Crystal	Symmetry	Method	Result
MgMnNi4Al2	I4/mmm, #139	r2SCAN	V/N 12.2 Å^3/atom
Fe3Ir8Ge	P-62m, #189	r2SCAN	B0 282 GPa
Li12MnO7	Pnma, #62	r2SCAN+U	B0 88 GPa
PdSi6	R-3m, #166	r2SCAN	calculated bandgap energy 0.00 eV